First-principles data

| formula | symmetry | system | method | result |
|---|---|---|---|---|
| V2S3Se | P-6m2 | P-6m2 order with 15% unlike pairs | PBE+D3(BJ) | density of states within about 0.4 eV of the Fermi energy 0.529 states/eV per atom; spin polarization P close to the Fermi level -16.38 %; largest local magnetic moment (spin contribution) 0.738 μ_B; energy relative to the P3m1 ordering 6.898 meV/atom |
| rhombohedral NaSc2FeO6 | R-3 | using the NaLa2FeO6 cell parameters | PBE0 | calculated bandgap energy 3.16 eV |